Computed values

At the r2SCAN with HSE06 band edges level, F at an interstitial site (F_{i}) in cubic C [Fd-3m, #227] (remark: a lower state may be missing; not converged with the cell's size) shows a zero-phonon energy for hole capture at a centre of charge -1 of 5.04 eV, a Franck-Condon shift dFC for capture of a hole by a center of charge -1 of 0.20 eV, an avg. phonon energy (h⁺ capture at q = -1) of 136 meV, a lower bound on the HR factor for hole capture at charge -1 of 1.5, a classical energy barrier for hole capture by multiphonon emission at charge -1 of 28.58 eV and a luminescence band width at 300 K for capture of a hole by the defect with charge -1 of 0.39 eV.
According to r2SCAN with HSE06 band edges + a polaron self-interaction correction, interstitial Mg in ZrO2 [Pca21] (remark: the carriers may be the host's own; a lower state may be missing; a charge may not be stable) has a zero-phonon energy for hole capture at a centre of charge +1 of 4.56 eV, a Franck-Condon shift dFC for capture of a hole by a center of charge +1 of 1.09 eV, an avg. phonon energy (h⁺ capture at q = +1) of 58 meV, a lower bound on the HR factor for hole capture at charge +1 of 18.8, a classical energy barrier for hole capture by multiphonon emission at charge +1 of 2.76 eV and a luminescence band width at 300 K for capture of a hole by the defect with charge +1 of 0.66 eV.
At the r2SCAN with HSE06 band edges level, Mo at an interstitial site (Mo_{i}) in 3C-SiC (remark: a lower state may be missing) shows an E_ZPL (electron capture, initial charge +2) of 1.20 eV, a lattice relaxation energy for electron capture by the +2 charge state of 0.68 eV, a ⟨ħω⟩ (e⁻ capture, initial q = +2) of 56 meV, a lower-bound estimate of the Huang–Rhys parameter S for electron trapping in charge state +2 of 12.2, a classical NMP barrier (e⁻ capture, initial charge state +2) of 0.10 eV and a PL FWHM (300 K, electron capture, initial charge +2) of 0.52 eV.
At the r2SCAN with HSE06 band edges level, As substituting for N (As_{N}) in beta-Si3N4 [P63/m, #176] (on the 6h site with 3 Si neighbours at a mean 1.74 Å) shows an E_ZPL (electron capture, initial charge +2) of 4.72 eV, a lattice relaxation energy for electron capture by the +2 charge state of 1.17 eV, a ⟨ħω⟩ (e⁻ capture, initial q = +2) of 70 meV, a lower-bound estimate of the Huang–Rhys parameter S for electron trapping in charge state +2 of 16.6, a classical NMP barrier (e⁻ capture, initial charge state +2) of 2.71 eV and a PL FWHM (300 K, electron capture, initial charge +2) of 0.72 eV.
According to r2SCAN with HSE06 band edges, interstitial Mn in ZnInGaO4 [R3m] (remark: a lower state may be missing; an unsure finite-size correction; the guest may have taken a host atom's site) has a zero-phonon energy for hole capture at a centre of charge +2 of 1.86 eV and a Franck-Condon shift dFC for capture of a hole by a center of charge +2 of 1.71 eV.
At the HSE level, N substituting for S (N_{S}) in wurtzite CdS [P63mc, #186] (remark: not checked against measurements) shows an E_ZPL (electron capture, initial charge 0) of 1.64 eV, a lattice relaxation energy for electron capture by the 0 charge state of 0.56 eV, a ⟨ħω⟩ (e⁻ capture, initial q = 0) of 27 meV, a lower-bound estimate of the Huang–Rhys parameter S for electron trapping in charge state 0 of 21.0, a classical NMP barrier (e⁻ capture, initial charge state 0) of 0.51 eV and a peak emission energy Eem for electron capture at charge 0 (if radiative) of 1.08 eV.
At the DD-RSH-CAM level, Ce substituting for Si (Ce_{Si}) in orthorhombic Si2ON2 [Cmc21, #36] (remark: not checked against measurements) shows a zero-phonon energy for hole capture at a centre of charge -1 of 4.38 eV, a Franck-Condon shift dFC for capture of a hole by a center of charge -1 of 1.28 eV, an avg. phonon energy (h⁺ capture at q = -1) of 85 meV, a classical energy barrier for hole capture by multiphonon emission at charge -1 of 1.89 eV, a peak photon energy emitted if hole capture by the -1 charge state is radiative of 3.11 eV and a luminescence band width at 300 K for capture of a hole by the defect with charge -1 of 0.80 eV.
According to DD-RSH-CAM, Er substituting for Ti (Er_{Ti}) in anatase TiO2 [I41/amd, #141] (remark: this method missed its lab check on levels) has an E_ZPL (electron capture, initial charge 0) of 2.91 eV, a lattice relaxation energy for electron capture by the 0 charge state of 1.63 eV, a ⟨ħω⟩ (e⁻ capture, initial q = 0) of 57 meV, a lower-bound estimate of the Huang–Rhys parameter S for electron trapping in charge state 0 of 28.5, a classical NMP barrier (e⁻ capture, initial charge state 0) of 0.25 eV and a peak emission energy Eem for electron capture at charge 0 (if radiative) of 1.28 eV.
At the DD-RSH-CAM level, Rh on Mg's site in MgO [Fm-3m] shows a zero-phonon energy for hole capture at a centre of charge 0 of 4.80 eV, a Franck-Condon shift dFC for capture of a hole by a center of charge 0 of 1.71 eV, an avg. phonon energy (h⁺ capture at q = 0) of 71 meV, a lower bound on the HR factor for hole capture at charge 0 of 24.2, a classical energy barrier for hole capture by multiphonon emission at charge 0 of 1.40 eV and a peak photon energy emitted if hole capture by the 0 charge state is radiative of 3.09 eV.
At the DD-RSH-CAM level, Fe substituting for Hf (Fe_{Hf}) in orthorhombic ordered Hf0.5Zr0.5O2 [Cmmm, #65] (remark: this method missed its lab check on levels) shows a zero-phonon energy for hole capture at a centre of charge -2 of 4.17 eV, a Franck-Condon shift dFC for capture of a hole by a center of charge -2 of 1.26 eV, an avg. phonon energy (h⁺ capture at q = -2) of 72 meV, a lower bound on the HR factor for hole capture at charge -2 of 17.4, a classical energy barrier for hole capture by multiphonon emission at charge -2 of 1.69 eV and a peak photon energy emitted if hole capture by the -2 charge state is radiative of 2.92 eV.
According to r2SCAN+rVV10 with HSE06 band edges, Ni on Mo's site in 2H-MoS2 [P63/mmc] (remark: a lower state may be missing; this method missed its lab check on levels) has an E_ZPL (electron capture, initial charge 0) of 0.87 eV, a lattice relaxation energy for electron capture by the 0 charge state of 0.06 eV and a PL FWHM (300 K, electron capture, initial charge 0) of 0.13 eV.
At the r2SCAN with HSE06 band edges level, Cr substituting for In (Cr_{In}) in monoclinic ordered In0.125Al0.875N [Cm, #8] (an ordered alloy) (remark: this method missed its lab check on levels) shows a zero-phonon energy for hole capture at a centre of charge 0 of 2.90 eV, a Franck-Condon shift dFC for capture of a hole by a center of charge 0 of 0.76 eV, an avg. phonon energy (h⁺ capture at q = 0) of 82 meV, a lower bound on the HR factor for hole capture at charge 0 of 9.3, a classical energy barrier for hole capture by multiphonon emission at charge 0 of 1.52 eV and a luminescence band width at 300 K for capture of a hole by the defect with charge 0 of 0.61 eV.
According to r2SCAN with HSE06 band edges, vanadium substituting for Y in bixbyite Y2O3 (on the 24d site with 6 O neighbours at a mean 2.28 Å) (remark: this method missed its lab check on levels) has a zero-phonon energy for hole capture at a centre of charge 0 of 2.93 eV, a Franck-Condon shift dFC for capture of a hole by a center of charge 0 of 1.14 eV, an avg. phonon energy (h⁺ capture at q = 0) of 60 meV, a lower bound on the HR factor for hole capture at charge 0 of 19.0, a classical energy barrier for hole capture by multiphonon emission at charge 0 of 0.71 eV and a luminescence band width at 300 K for capture of a hole by the defect with charge 0 of 0.68 eV.
At the r2SCAN with HSE06 band edges level, Sn substituting for Si (Sn_{Si}) in zircon-type HfSiO4 shows a zero-phonon energy for hole capture at a centre of charge -2 of 5.25 eV, a Franck-Condon shift dFC for capture of a hole by a center of charge -2 of 1.45 eV, an avg. phonon energy (h⁺ capture at q = -2) of 59 meV, a lower bound on the HR factor for hole capture at charge -2 of 24.5, a classical energy barrier for hole capture by multiphonon emission at charge -2 of 2.48 eV and a luminescence band width at 300 K for capture of a hole by the defect with charge -2 of 0.77 eV.
According to DD-RSH-CAM, H substituting for N (H_{N}) in monoclinic Al7BN8 [Cm, #8] (an ordered alloy, on the 2a site with 1 B + 3 Al neighbours at a mean 1.83 Å) (remark: a charge may not be stable; the carriers may be the host's own) has a zero-phonon energy for hole capture at a centre of charge -1 of 5.20 eV, a Franck-Condon shift dFC for capture of a hole by a center of charge -1 of 0.81 eV, an avg. phonon energy (h⁺ capture at q = -1) of 86 meV, a lower bound on the HR factor for hole capture at charge -1 of 9.3, a classical energy barrier for hole capture by multiphonon emission at charge -1 of 5.98 eV and a peak photon energy emitted if hole capture by the -1 charge state is radiative of 4.39 eV.
At the HSE level, In on Ba's site in rhombohedral BaTiO3 [R3m] (remark: a charge may not be stable; this method missed its lab check on levels) shows a zero-phonon energy for hole capture at a centre of charge 0 of 2.78 eV, a Franck-Condon shift dFC for capture of a hole by a center of charge 0 of 1.18 eV, an avg. phonon energy (h⁺ capture at q = 0) of 43 meV, a lower bound on the HR factor for hole capture at charge 0 of 27.2, a classical energy barrier for hole capture by multiphonon emission at charge 0 of 0.55 eV and a peak photon energy emitted if hole capture by the 0 charge state is radiative of 1.61 eV.
At the r2SCAN with HSE06 band edges level, B substituting for O (B_{O}) in alpha-Al2O3 (remark: a charge may not be stable) shows a zero-phonon energy for hole capture at a centre of charge +1 of 4.44 eV, a Franck-Condon shift dFC for capture of a hole by a center of charge +1 of 1.46 eV, an avg. phonon energy (h⁺ capture at q = +1) of 90 meV, a lower bound on the HR factor for hole capture at charge +1 of 16.4, a classical energy barrier for hole capture by multiphonon emission at charge +1 of 1.51 eV and a luminescence band width at 300 K for capture of a hole by the defect with charge +1 of 0.88 eV.
At the r2SCAN with HSE06 band edges level, Si on O's site in wurtzite BeO [P63mc] shows a zero-phonon energy for hole capture at a centre of charge 0 of 4.96 eV, a Franck-Condon shift dFC for capture of a hole by a center of charge 0 of 1.16 eV, an avg. phonon energy (h⁺ capture at q = 0) of 105 meV, a lower bound on the HR factor for hole capture at charge 0 of 11.0, a classical energy barrier for hole capture by multiphonon emission at charge 0 of 3.13 eV and a luminescence band width at 300 K for capture of a hole by the defect with charge 0 of 0.84 eV.
According to r2SCAN with HSE06 band edges, Rh substituting for Ge (Rh_{Ge}) in tetragonal ordered Ge0.25Si0.75 [P-4m2, #115] (an ordered alloy) (remark: this method missed its lab check on levels) has a zero-phonon energy for hole capture at a centre of charge 0 of 0.49 eV, a Franck-Condon shift dFC for capture of a hole by a center of charge 0 of 0.12 eV, an avg. phonon energy (h⁺ capture at q = 0) of 31 meV, a lower bound on the HR factor for hole capture at charge 0 of 3.8, a classical energy barrier for hole capture by multiphonon emission at charge 0 of 0.30 eV and a luminescence band width at 300 K for capture of a hole by the defect with charge 0 of 0.19 eV.
At the r2SCAN+rVV10 with HSE06 band edges level, Re on In's site in zinc-blende InP [F-43m] shows an E_ZPL (electron capture, initial charge +1) of 0.87 eV, a lattice relaxation energy for electron capture by the +1 charge state of 0.12 eV, a ⟨ħω⟩ (e⁻ capture, initial q = +1) of 24 meV, a lower-bound estimate of the Huang–Rhys parameter S for electron trapping in charge state +1 of 5.2, a classical NMP barrier (e⁻ capture, initial charge state +1) of 1.12 eV and a PL FWHM (300 K, electron capture, initial charge +1) of 0.19 eV.
At the HSE level, Sr substituting for Ge (Sr_{Ge}) in zinc-blende Ge0.5Si0.5 (remark: not converged with the cell's size) shows an E_ZPL (electron capture, initial charge 0) of 0.66 eV, a lattice relaxation energy for electron capture by the 0 charge state of 0.16 eV, a ⟨ħω⟩ (e⁻ capture, initial q = 0) of 25 meV, a lower-bound estimate of the Huang–Rhys parameter S for electron trapping in charge state 0 of 6.5, a classical NMP barrier (e⁻ capture, initial charge state 0) of 0.38 eV and a peak emission energy Eem for electron capture at charge 0 (if radiative) of 0.49 eV.
According to r2SCAN with HSE06 band edges, Cr on Al's site in ScAl7N8 [Cm] (an ordered alloy, on the 2a site with 4 N neighbours at a mean 1.91 Å) (remark: this method missed its lab check on levels) has a zero-phonon energy for hole capture at a centre of charge 0 of 2.77 eV, a Franck-Condon shift dFC for capture of a hole by a center of charge 0 of 0.73 eV, an avg. phonon energy (h⁺ capture at q = 0) of 79 meV, a lower bound on the HR factor for hole capture at charge 0 of 9.3, a classical energy barrier for hole capture by multiphonon emission at charge 0 of 1.41 eV and a luminescence band width at 300 K for capture of a hole by the defect with charge 0 of 0.59 eV.
According to HSE, B substituting for N (B_{N}) in monoclinic ordered Ga0.125Al0.875N [Cm, #8] (an ordered alloy, on the 4b site with 3 Al + 1 Ga neighbours at a mean 1.90 Å) has a zero-phonon energy for hole capture at a centre of charge -1 of 2.71 eV, a Franck-Condon shift dFC for capture of a hole by a center of charge -1 of 0.69 eV, an avg. phonon energy (h⁺ capture at q = -1) of 74 meV, a lower bound on the HR factor for hole capture at charge -1 of 9.3, a classical energy barrier for hole capture by multiphonon emission at charge -1 of 1.47 eV and a peak photon energy emitted if hole capture by the -1 charge state is radiative of 2.02 eV.
At the HSE level, F substituting for O (F_{O}) in ceria (CeO2) (remark: this method missed its lab check on levels) shows a zero-phonon energy for hole capture at a centre of charge 0 of 2.99 eV, a Franck-Condon shift dFC for capture of a hole by a center of charge 0 of 0.74 eV, an avg. phonon energy (h⁺ capture at q = 0) of 64 meV, a lower bound on the HR factor for hole capture at charge 0 of 11.6, a classical energy barrier for hole capture by multiphonon emission at charge 0 of 1.72 eV and a peak photon energy emitted if hole capture by the 0 charge state is radiative of 2.25 eV.
At the r2SCAN with HSE06 band edges level, Cl substituting for F (Cl_{F}) in α-AlF3 [R-3c, #167] shows an E_ZPL (electron capture, initial charge +1) of 8.07 eV, a lattice relaxation energy for electron capture by the +1 charge state of 1.76 eV, a ⟨ħω⟩ (e⁻ capture, initial q = +1) of 62 meV, a lower-bound estimate of the Huang–Rhys parameter S for electron trapping in charge state +1 of 28.3, a classical NMP barrier (e⁻ capture, initial charge state +1) of 5.66 eV and a PL FWHM (300 K, electron capture, initial charge +1) of 0.85 eV.
At the r2SCAN+rVV10 with HSE06 band edges level, Li substituting for W (Li_{W}) in tungstenite (WS2) [P63/mmc, #194] shows a zero-phonon energy for hole capture at a centre of charge -2 of 1.01 eV, a Franck-Condon shift dFC for capture of a hole by a center of charge -2 of 0.04 eV and a luminescence band width at 300 K for capture of a hole by the defect with charge -2 of 0.11 eV.
According to r2SCAN with HSE06 band edges, Ce substituting for Hf (Ce_{Hf}) in ferroelectric orthorhombic HfO2 (remark: not checked against measurements) has a zero-phonon energy for hole capture at a centre of charge -1 of 3.69 eV, a Franck-Condon shift dFC for capture of a hole by a center of charge -1 of 0.90 eV, an avg. phonon energy (h⁺ capture at q = -1) of 70 meV, a lower bound on the HR factor for hole capture at charge -1 of 12.9, a classical energy barrier for hole capture by multiphonon emission at charge -1 of 2.15 eV and a luminescence band width at 300 K for capture of a hole by the defect with charge -1 of 0.63 eV.
At the DD-RSH-CAM level, interstitial Ti in B-Ta2O5 [C2/c] (remark: a lower state may be missing; this method missed its lab check on levels) shows a zero-phonon energy for hole capture at a centre of charge +3 of 3.83 eV, a Franck-Condon shift dFC for capture of a hole by a center of charge +3 of 1.25 eV, an avg. phonon energy (h⁺ capture at q = +3) of 77 meV, a lower bound on the HR factor for hole capture at charge +3 of 16.2, a classical energy barrier for hole capture by multiphonon emission at charge +3 of 1.34 eV and a peak photon energy emitted if hole capture by the +3 charge state is radiative of 2.58 eV.
At the DD-RSH-CAM level, Ni at an interstitial site (Ni_{i}) in zinc-blende AlSb (remark: a lower state may be missing; a charge may not be stable; this method missed its lab check on levels) shows a zero-phonon energy for hole capture at a centre of charge 0 of 1.44 eV, a Franck-Condon shift dFC for capture of a hole by a center of charge 0 of 0.11 eV, an avg. phonon energy (h⁺ capture at q = 0) of 32 meV, a lower bound on the HR factor for hole capture at charge 0 of 3.6, a classical energy barrier for hole capture by multiphonon emission at charge 0 of 3.86 eV and a peak photon energy emitted if hole capture by the 0 charge state is radiative of 1.33 eV.
At the DD-RSH-CAM level, Al at an interstitial site (Al_{i}) in ferroelectric LiNbO3 [R3c, #161] (remark: a lower state may be missing; the guest may have taken a host atom's site; this method missed its lab check on levels) shows a zero-phonon energy for hole capture at a centre of charge +2 of 5.01 eV, a Franck-Condon shift dFC for capture of a hole by a center of charge +2 of 0.82 eV, an avg. phonon energy (h⁺ capture at q = +2) of 93 meV, a lower bound on the HR factor for hole capture at charge +2 of 8.9, a classical energy barrier for hole capture by multiphonon emission at charge +2 of 5.33 eV and a peak photon energy emitted if hole capture by the +2 charge state is radiative of 4.19 eV.
At the HSE level, Ta at an interstitial site (Ta_{i}) in zinc-blende AlAs [F-43m, #216] (remark: a lower state may be missing; this method missed its lab check on levels) shows a zero-phonon energy for hole capture at a centre of charge +1 of 1.12 eV, a Franck-Condon shift dFC for capture of a hole by a center of charge +1 of 0.19 eV, an avg. phonon energy (h⁺ capture at q = +1) of 41 meV, a lower bound on the HR factor for hole capture at charge +1 of 4.8, a classical energy barrier for hole capture by multiphonon emission at charge +1 of 1.10 eV and a peak photon energy emitted if hole capture by the +1 charge state is radiative of 0.92 eV.
At the DD-RSH-CAM level, Cr at an interstitial site (Cr_{i}) in beta-Ga2O3 [C2/m, #12] (remark: a lower state may be missing; this method missed its lab check on levels) shows a zero-phonon energy for hole capture at a centre of charge +2 of 4.45 eV, a Franck-Condon shift dFC for capture of a hole by a center of charge +2 of 3.14 eV, a peak photon energy emitted if hole capture by the +2 charge state is radiative of 1.30 eV and a luminescence band width at 300 K for capture of a hole by the defect with charge +2 of 1.03 eV.